First-principles data

Formula & Space group & System & Functional & Remark & Result \\
\hline
GaBAs2 & P-4m2 & - & PBEsol+D3(BJ) & - & shear modulus (Hill average) 66.78 GPa; Young's modulus (Hill average) 164.6 GPa; elastic constant C11 199.8 GPa; elastic constant C12 31.88 GPa; elastic constant C13 67.66 GPa \\
Li2Co5Fe & I4/mmm & -1.6% strain applied along the [100] axis & PET-OMat-S (machine-learned potential) & - & volume 11.0 Å³/atom \\
PtFeHf2Sb2 & I-42d & biaxial ε_∥ = +1.2%, (001) plane & DFT (r2SCAN) & doubtful & hole mass (harmonic mean over directions) 0.406 m_e \\
SrC2 & P-1 & input structure: variant 2 in space group P-1 & DFT-PBEsol & - & mean electronic relative permittivity 3.725; long-wavelength refractive index (mean over directions) 1.930 \\